Calculated properties

## In12Al11GeP20Sb4 (P3m1)
DFT (r2SCAN) results
lattice parameter a: 8.181 Å
c: 20.27 Å

## Zr5TiN6 (C2/m), neutral Zr vacancy (site 2 of 3), 36-atom cell
r²SCAN+SOC results
DOS near EF (about ±0.4 eV): 0.322 states/eV per atom

## Cr2O6SnZn (#146), neutral v_{Cr} (site 2 of 2), relative to the pure elements, supercell of 40 atoms
DFT (r2SCAN) results
E_f: 6.6 eV

## Au3NbZr4 (#123), W_{Nb}, substitution level 1/4
DFT (r2SCAN) results
DOS near EF (about ±0.4 eV): 1.047 states/eV per atom